Crystal; Case; Method; Remark; Burstein–Moss shift of the undoped host at the same electron concentration in the rigid-band approximation [eV]; Optical effective mass for the same electron doping modeled by a rigid Fermi-level shift in the undoped host [m0]; Unscreened ħω_p (undoped host, rigid bands, same electron concentration) [eV]
bulk GaAs (F-43m) in which S substitutes for 6.25% of the As (N_S = 1.4×10²¹ cm⁻³); periodic dopants in charge state q = 0, undoped lattice parameters from r2SCAN, w/o SOC; LAK on r2SCAN geometries; the same calculation in HSE06 missed its lab check; 0.758; 0.249; 2.76
bulk GaAs (F-43m) in which Te substitutes for 6.25% of the As (N_Te = 1.4×10²¹ cm⁻³); periodic dopants in charge state q = 0, undoped lattice parameters from r2SCAN, w/o SOC; TASK on r2SCAN geometries; the same calculation in HSE06 missed its lab check; 0.910; 0.239; 2.82